First-principles data

Calculations on cobalt substituting for titanium (Co_Ti) (7-fold site) in titanium telluride (Ti₅Te₄) (No. 87) (1 of 15 replaced) with DFT-r2SCAN yield an electronic DOS in a window of about ±0.4 eV centered on the Fermi energy of 0.901 states/eV per atom.

Calculations on bismuth substituting for sulfur (Bi_S) (next to 1 Mo and 2 Ti) in TiMo₃S₂Se₆ (No. 8) (1 of 4 replaced) with HSE06+D3(BJ) yield an electronic DOS in a window of about ±0.4 eV centered on the Fermi energy of 0.211 states/eV per atom.

Calculations on a neutral uranium vacancy (V_U) in cesium uranium silver selenide (CsUAgSe₃) (No. 63) (36-atom simulation cell) with DFT-PBEsol yield an electronic DOS in a window of about ±0.4 eV centered on the Fermi energy of 0.689 states/eV per atom, a spin polarization around the Fermi energy of 92.87 %, a net spin magnetisation per cell of 6 μ_B and a largest local spin magnetic moment μ_spin of 1.688 μ_B.

With HSE03, we obtain for lead substituting for indium (Pb_In) (next to 2 In and 8 Sb) in In₆AsSb₅ (No. 99) (1 of 12 replaced) an electronic DOS in a window of about ±0.4 eV centered on the Fermi energy of 0.307 states/eV per atom.